DFT results

Pd₅Se₄(001) (No. 14), 10.8 Å slab by vdW-DF2 => calculated energy band gap 0.00 eV
SrPdZnGa2 (I-4m2), neutral Sr vacancy, 25-atom cell by DFT (PBEsol) => density of states N(E) averaged over approximately E_F ± 0.4 eV 0.470 states/eV per atom
SnGe₂Si₅ (No. 25), neutral vacancy on the Si sublattice (next to 2 Ge and 2 Si), 32 atoms per supercell by HSE06 hybrid DFT => calculated HOMO-LUMO gap 0.000 eV
Al₄PAsSb₂ (No. 25), N substitutional on P, 1 of 4 replaced by r2SCAN meta-GGA => calculated maximum gap around the Fermi energy 0.377 eV, calculated HOMO-LUMO gap 0.377 eV
Ga₇N₃As₄ (No. 146) by r2SCAN meta-GGA => enthalpy of formation -0.34 eV/atom
SrLaCuSe₃ (No. 11) by WC => calculated minimum direct band gap 0.663 eV
ZrPd₅Zn₄ (No. 123) by HSE06 hybrid DFT => density of states N(E) averaged over approximately E_F ± 0.2 eV 0.367 states/eV per atom
PbO₂(001) (No. 62), 8.5 Å slab by SevenNet-0 (machine-learned potential) (remark: doubtful: the cells may differ in a second way, such as a distortion that only some of them made, so their differences needn't come from the stated change) => γ_surf 0.69 J m-2
TiMo₁₁ (No. 65) by EAM (force field) => atomic volume 15.8 Å3/atom
Sc2InSe (P63/mmc), (11-20) surface, 9.1 Å film by r2SCAN+SOC (remark: doubtful: it includes the strain energy of another functional's geometry) => γ_surf 0.99 J m-2
KLi₂AgI₄ (No. 39) by HSE06 hybrid DFT => enthalpy of formation -1.22 eV/atom
Sc₂Zn₃Ge (No. 69) by vdW-DF3-opt2 => density of states N(E) averaged over approximately E_F ± 0.4 eV 0.558 states/eV per atom